DFT results

formula; space group; theory; formation energy [eV atom⁻¹]
MgNiCuSn; No. 216; rev-vdW-DF2; -0.19
AlPtNiZn; No. 119; PET-OMat-S (machine-learned potential); -0.64